Computed values

| Formula | Symmetry | Case | Theory | Remark | Result |
|---|---|---|---|---|---|
| GeSi₂O₆ | C222, No. 21 | (001) in-plane biaxial strain of +1% | PET-OMat-S (machine-learned potential) | - | energy relative to the unstrained cell 1.105 meV/atom; mean in-plane stress, positive in tension 1.194 GPa |
| MoVC2 | Pmma | +1.5% biaxial strain in the (010) plane, other dimensions held | PET-MAD-S 1.6 (machine-learned potential) | - | energy relative to the unstrained cell 9.906 meV/atom; mean in-plane stress, positive in tension 10.38 GPa |
| Ge₅Si | Imm2, No. 44 | [100] axis strained uniaxially by -2% | GFN1-xTB (tight binding) | - | energy relative to the unstrained cell 3.088 meV/atom; uniaxial stress, positive in tension -2.078 GPa |
| NiTi₇Si₈ | Cm, No. 8 | (001) in-plane biaxial strain of -4.5% | GGA-PBE | - | energy relative to the unstrained cell 44.70 meV/atom; mean in-plane stress, positive in tension -10.95 GPa |
| 10H-zinc sulfide | P6₃mc, No. 186 | (0001) in-plane biaxial strain of +1.5% | Stillinger-Weber (force field) | - | energy relative to the unstrained cell 2.593 meV/atom; mean in-plane stress, positive in tension 1.394 GPa |
| Sc₃YO₆ | R3, No. 146 | +4.5% biaxial (112̄0) strain at constant perpendicular cell length | GGA-PBE | doubtful | energy relative to the unstrained cell 48.77 meV/atom |
| ordered Sn₀.₅Ge₀.₅SSe | - | two-dimensional crystal, +2% uniaxial strain along the shortest lattice vector, other dimensions fixed | GGA-PBEsol | - | energy relative to the unstrained cell 3.228 meV/atom; uniaxial stress, positive in tension 1.342 N/m |
| ordered W₀.₅Mo₀.₅O₂ | P6̄m2, No. 187 | [11̄00] axis strained uniaxially by +0.5% | PET-MAD-S 1.6+D3(BJ) (machine-learned potential) | - | energy relative to the unstrained cell 0.487 meV/atom; uniaxial stress, positive in tension 2.465 GPa |
| monoclinic indium monoselenide | - | +2.25% uniaxial deformation along [010], cell otherwise fixed | PBE+D3 | - | energy relative to the unstrained cell 2.954 meV/atom; uniaxial stress, positive in tension 1.522 GPa |
| ordered W₀.₅Mo₀.₅SSe | - | two-dimensional crystal, isotropic in-plane strain of +1.6% | r2SCAN+rVV10 | - | energy relative to the unstrained cell 7.893 meV/atom; mean in-plane stress, positive in tension 2.530 N/m |
| Pd₃Co₅ | Pm, No. 6 | (100) in-plane biaxial strain of -1% | MEAM (force field) | - | energy relative to the unstrained cell 2.881 meV/atom; mean in-plane stress, positive in tension -3.714 GPa |
| SnTiBa₂O₆ | Pmm2, No. 25 | [001] axis strained uniaxially by +1.5% | GGA-PBE | - | energy relative to the unstrained cell 1.160 meV/atom; uniaxial stress, positive in tension 1.927 GPa |